First-principles data

- reaction Ru(dmbd)(CO)3* → Ru(CO)3* + dmbd* on Ru(0001) precovered with 0.6 dmbd per nm², 1.59 nm² cell, dmbd: 2,3-dimethylbutadiene: rev-vdW-DF2 (remark: DFT didn't follow the whole path) Ru-C bond length in the transition state (breaking bond) 2.16 Å, magnitude of the imaginary vibrational wavenumber at the saddle point, slab kept rigid 69 1/cm, net adsorbate charge at the transition state from Bader analysis -1.55 e, ZPE correction to the forward barrier -0.06 eV